{"compound": "PbGeSiN4", "space_group": "Imma", "method": "DFT-r2SCAN", "lowest zone-centre optic mode frequency (negative when imaginary) [1/cm]": 38.64, "κl,avg (300 K, no isotope scattering) [W/mK]": 6.082}
{"compound": "monoclinic AgHfPO5", "space_group": "C2/c", "method": "GW (G₀W₀@r2SCAN)", "calculated energy band gap [eV]": 5.15}
{"compound": "hexagonal AuSb", "space_group": "P6_3/mmc", "method": "DFT-r2SCAN", "basal-plane ρλ [10⁻¹⁶ Ω m²]": 9.983, "ρλ figure of merit for c-axis transport [10⁻¹⁶ Ω m²]": 8.413}
{"compound": "cubic HfAuCoZn", "space_group": "F-43m", "method": "DFT-HSE06", "remark": "not the ground state", "V/N [Å³/atom]": 16.2}
{"compound": "MnReIr10", "space_group": "C2/m", "method": "DFT-HSE06", "V/N [Å³/atom]": 14.0}
{"compound": "tetragonal Au2CdSnSe4", "space_group": "I-42m", "method": "DFT-r2SCAN", "lowest zone-centre optic mode frequency (negative when imaginary) [1/cm]": -28.67}
{"compound": "tetragonal YTiS", "space_group": "P4/nmm", "method": "DFT-PBEsol", "magnetic moment per atom [μB/atom]": 0.16}
{"compound": "trigonal LiTiTe2", "space_group": "P-3m1", "method": "DFT-HSE06", "remark": "doubtful", "calculated energy band gap [eV]": 1.13}
{"compound": "CsNa2H3", "space_group": "Immm", "method": "r2SCAN+D3(BJ)", "hole conductivity effective mass (directional harmonic mean) [m_e]": 1.087}
{"compound": "tetragonal K2Ca2BiAs", "space_group": "P4mm", "system": "(001) plane strained biaxially by +0.75%", "method": "DFT-r2SCAN", "remark": "without LO-TO splitting", "highest optical phonon frequency at Γ [1/cm]": 208}
{"compound": "tetragonal AgNi2AlO4", "space_group": "I-42m", "system": "(110) plane strained biaxially by -1.2%", "method": "DFT-HSE06", "maximum atom-resolved spin moment [μB]": 1.742, "strain energy per atom [meV/atom]": -125.6, "⟨σ∥⟩ (tension positive) [GPa]": 1.971}
{"compound": "Ga2GeSe", "space_group": "I-42d", "system": "at 2 GPa", "method": "DFT-HSE06", "relative change in volume ΔV/V0 [%]": -3.144}